When a Zn atom (with a share of the trapped electrons; neighbours O at 1.91, 1.92, 1.97 and 2.17 Å; nearest metal Zn at 2.74 Å; 2.82 Å from the defect) at an O vacancy (charge 0; the missing O was bonded to 4 Zn; nearest metals Zn at 1.5 Å, Zn at 1.8 Å, Zn at 1.9 Å, Zn at 2.8 Å and Zn at 3.3 Å) in amorphous multicomponent oxide with In, Ga and Zn cations in a mole ratio of 1:1:4 is calculated with LAK ΔSCF on r2SCAN geometries (remark: not checked against measurements; a learned potential made the glass), the Zn 2p core-level shift (CLS) from the mean Zn binding energy in the pristine film is 0.18 eV.
We ran HSE06 hybrid DFT on a vacancy–silicon defect pair (VHf–SiHf) in monoclinic hafnium(IV) oxide (P21/c, monoclinic) (charge -3, spin 1/2, about C1 symmetry, nucleus: O with 3 Hf at 2.05 to 2.15 Å, 2.56 Å from the atom with the most spin) and found that its p-projected spin magnetization within the atom's PAW sphere is 0.059 electrons.
We ran r2SCAN meta-GGA on interstitial H in amorphous In-Zn-O with an In/Zn atomic ratio of 2/1 (charge state -1, H forms a hydroxyl on an O with one Zn (1.98 Å) and two In neighbours (2.09, 2.52 Å), nearest other O 1.74 Å from H) (remark: a learned potential made the glass; this method's wavenumbers just missed their lab check) and found that its ν_O-H (harmonic) is 3442 1/cm, its length of the O–H bond is 0.977 Å and its QTAIM charge of H is 0.60 e.
When SiHF2(a) → SiHF(a) + F(a) on the Si-terminated (112) face of the tetragonal polymorph of WSi2 is calculated with RPBE//rev-vdW-DF2 (remark: the surface itself rearranges; no saddle, as the path falls straight to the products), the ΔE_max of the proposed path vs. adsorbed reactant is 0.56 eV.
When the gas-phase reaction [SrF2]2 → 2 SrF2 is calculated with PBE0-D3(BJ) (remark: not checked against measurements), the 298 K dissociation enthalpy is 262.5 kJ/mol and the entropy of reaction, ΔS_rxn (T = 298 K, P = 1 bar) is 179 J/(mol K).
When the aqueous equilibrium [TiF2(H2O)4]⁺ + F⁻ ⇌ [TiF3(H2O)3] + H2O is calculated with r2SCAN-D4/SMD//B3LYP-D4 with 12 explicit outer waters (remark: the same calculation in ωB97M-V/SMD missed its lab check; the method's mean absolute error on like measurements is 1.9 log units), the common logarithm of the equilibrium binding constant at 25 °C is 0.9.
When one HCl molecule in borophosphosilicate glass with three B and two P to 14 Si (modelled as Si28B6P4O75) (at one cell's lowest site, centred 3.12 Å from the nearest atom of the undisturbed glass, closest contact H to O 1.72 Å) is calculated with PBE0-D3(BJ) on r2SCAN+rVV10 geometries (remark: not checked against measurements; the glass is a bond-switching model; for the intact gas, which may also react with the glass), the incorporation energy E_inc (free-gas reference, negative means bound) is -0.55 eV.
We ran RPBE//rev-vdW-DF2 on Ru(CO)4 adsorbed on H-precovered Ru(0001) with 9.8 H atoms per nm² (supercell area of 1.02 nm²) (remark: the same calculation in rev-vdW-DF2 missed its lab check on clean surfaces; it may split as it lands) and found that its adsorption energy E_ads (negative = bound) is -1.69 eV.
When tetragonal (P42/nmc) HfO2 with Si on 9.38% of the cation sites (stress-free, one quasi-random Hf29Si3O64 cell) is calculated with GGA-PBEsol (remark: not checked against measurements; the tetragonal cell is distorted, and is tetragonal only on average), the average high-frequency dielectric constant ε_∞ is 4.98.
When thermal ALD of TiSi2 on Si-terminated C49-TiSi2(021) (axes a < c < b) from Ti(N(CH3)2)4, then SiH2Cl2 (doses: 10 Pa for 2 s then 100 Pa for 10 s, with 5 s purges) is calculated with a mean-field microkinetic model on optB88-vdW//rev-vdW-DF2 (worse than guessing on published processes) (remark: this model missed its lab check; the model has no sink for the precursor's carbon, so any that stays limits growth; no growth of TiSi2, with solid Si3N4 favoured; that may be false, as this functional puts deposition too far uphill), the net areal density of Si atoms added per cycle at 300 °C is 0.00 atoms/nm², the net areal density of Ti atoms added per cycle at 300 °C is 0.00 atoms/nm², the net areal density of Si atoms added per cycle at 400 °C is 0.00 atoms/nm² and the net areal density of Ti atoms added per cycle at 400 °C is 0.00 atoms/nm².
We ran r2SCAN meta-GGA on Ge at the coincidence-site interface joining Mo(001) to TiN(001) (solute coverage 1 atom per 0.79 nm², 8:9 coincidence cell, 45° rotation, TiN strained -0.7% and -0.7%) (remark: this method missed its lab check; an idealized interface, with no sites tried inside the TiN) and found that its solute-induced change in the work of separation per solute atom in the Rice-Wang model, solute on the Mo side after fracture (negative = embrittling) is -0.68 eV and its change in work of separation per unit area (solute on the Mo fracture surface) is -0.14 J/m^2.
We ran RPBE ΔSCF on r2SCAN+rVV10 geometries on a C atom (bonded to 3 H and N; C-N 1.45 Å; one of 2 alike) of intact adsorbed Ta(NMe2)5 on Ir(111) with one fcc-bound O atom per four top-layer Ir atoms (2×2 periodicity) (coverage 0.98 × 10¹⁴ cm⁻²) (remark: its lab check passed, but had no case like this; at best metastable, as a reacted form is lower) and found that its C 1s core-electron binding energy (CEBE) from E_F on a scale anchored to one measured line is 284.85 eV.
When MoOBr4 on Si-terminated hexagonal MoSi2(10-11) is calculated with r2SCAN+rVV10//rev-vdW-DF2 (remark: the same calculation in rev-vdW-DF2 missed its lab check on binding energies; the surface itself rearranges), the harmonic Gibbs free energy of adsorption at 10 Pa and 200 °C is -2.58 eV, the harmonic Gibbs free energy of adsorption at 10 Pa and 300 °C is -2.28 eV and the harmonic Gibbs free energy of adsorption at 10 Pa and 400 °C is -1.99 eV.
We ran HSE06 hybrid DFT on a nitrogen substitutional (NC) in diamond (carbon) (charge 0, spin 1/2, about C3v symmetry, nucleus: C with 4 C at 1.48 to 1.54 Å, 1.48 Å from the atom with the most spin, mean of 3 alike) and found that its A_iso(¹³C) is -25.4 MHz, its ¹³C anisotropic hyperfine parameter b (A∥ = a + 2b) is 0.93 MHz, its integrated spin magnetization in the atom's Voronoi volume is -0.004 electrons, its spin-up minus spin-down s occupation in the atom's PAW sphere is -0.004 electrons and its p-projected spin magnetization within the atom's PAW sphere is -0.017 electrons.
We ran RPBE//rev-vdW-DF2 on MoI4(a) + H(a) → MoI3(a) + HI(a) on Mo3Si(110) (Si-terminated) (remark: this method puts whole depositions too far uphill) and found that its ΔE_rxn (species adsorbed separately) is 0.11 eV.
We ran r2SCAN + a Boltzmann size-effect model on Re3N (P-6m2) ((10-11) top surface, current in that plane and perpendicular to [-12-10], single crystal with fully diffuse surfaces) (remark: not checked against measurements; its bulk resistivity comes from a calculation that missed its lab check) and found that its 295 K resistivity of a 5 nm-thick film is 17.7 μΩ-cm, its 295 K resistivity of a 10 nm-thick film is 14.4 μΩ-cm and its 295 K resistivity of a 20 nm-thick film is 12.8 μΩ-cm.
When the gas-phase reaction Al(OiPr)3 + NH3 → Al(NH2)(OiPr)2 + iPrOH is calculated with transition-state theory on CCSD(T)//PBE0-D3(BJ) (remark: not checked against measurements; the saddle lies below the separated products; the reactants first form a complex; the barrier from the reactants' complex may be much higher), the log10 of the effective first-order rate constant in s⁻¹ for 100 Pa of coreactant at 200 °C is 4.8, the log10 of the effective first-order rate constant in s⁻¹ for 100 Pa of coreactant at 300 °C is 4.9 and the log10 of the effective first-order rate constant in s⁻¹ for 100 Pa of coreactant at 400 °C is 4.6.
We ran transition-state theory on optB88-vdW//r2SCAN+rVV10 on bis(cyclopentadienyl)cobalt adsorbed on a full inhibitor layer of acetylacetone (enol) (bound by Hacac → C5H7O2* + ½ H2; 2.7 per nm²) on clean Co(0001) (surface cell area 1.47 nm², p = 10 Pa) (remark: not checked against measurements; with estimated vibrations) and found that its log10 of the equilibrium fractional coverage of the molecular (non-dissociated) precursor state at 250 °C, ignoring its reactions is -6.0.
We ran r2SCAN+rVV10 on Ta(NMe2)5 adsorbed on bare Ge(100), with buckled dimers (p(2×2)) (coverage 0.78 per nm², intact) (remark: this method missed its lab check; partly dissociated, with a bond stretched by over 18%; at best metastable, as a reacted form is lower in r2SCAN+rVV10) and found that its adsorption energy (negative if bound) is -1.50 eV.
When CaZn2 (Imma) (r2SCAN structure, axes a < b < c) is calculated with r2SCAN + Boltzmann transport with a constant mean free path (remark: not checked against measurements), the transverse Lorentz-force magnetoresistance Δρ/ρ (mean over three axes, B × MFP = 100 T nm) is 2.7 %, the transverse Lorentz-force magnetoresistance Δρ/ρ (mean over three axes, B × MFP = 1000 T nm) is 57 %, the longitudinal orbital MR ratio [ρ(B) − ρ(0)]/ρ(0) at Bℓ = 100 T nm, three-axis mean is 1.7 % and the longitudinal orbital MR ratio [ρ(B) − ρ(0)]/ρ(0) at Bℓ = 1000 T nm, three-axis mean is 25 %.
When Si(OEt)4 adsorbed on TiN(111), with a full layer of NH in the places of the next N (not dissociated, surface concentration 0.68E14 cm-2) is calculated with r2SCAN+rVV10 (remark: an idealized termination), the adsorption-induced deformation energy of the surface is 0.04 eV, the adsorbate contribution to the deformation energy is 0.04 eV, the interaction energy between the deformed adsorbate and the deformed surface is -0.93 eV and the non-local van der Waals contribution to the adsorption energy is -0.64 eV.
We ran LAK on r2SCAN geometries on an O atom (bonded to 2 Ga and 1 Zn; 3.95 Å from the defect) at an O vacancy (charge +2; the missing O was bonded to 2 Ga and 1 Zn; nearest metals Zn at 2.6 Å, Ga at 2.9 Å, Ga at 3.0 Å, Ga at 3.1 Å and Ga at 3.2 Å) in amorphous GaZnO_x (Ga/Zn = 2/1) (remark: such values missed their lab check; a learned potential made the glass) and found that its C_Q(¹⁷O) is 4.68 MHz.
When wurtzite AlN with 33.3% Sc on the cation sublattice, the Sc atoms filling neighboring basal planes in turn (free of stress, Al32Sc16N48 per cell, easiest unconstrained route found for 180° polarization switching in 48 formula units) is calculated with HSE06 on r2SCAN+rVV10 geometries (remark: not checked against measurements), the barrier height for polarization switching is 55.8 meV per formula unit.
We ran r2SCAN+rVV10//rev-vdW-DF2 on Al(CH3CH(CH2)CH3)F* → AlF* + CH3CH(CH2)CH3* on the Al/Ni-terminated NiAl(110) surface (remark: the same calculation in rev-vdW-DF2 missed its lab check) and found that its E_TS − E_IS, with the adsorbed reactant as initial state is 0.79 eV.